Crystal & Symmetry & Functional & Calculated band gap [eV] \\
\hline
Tl2AgNp3S8 & Cm & HSE06 & 0.60 \\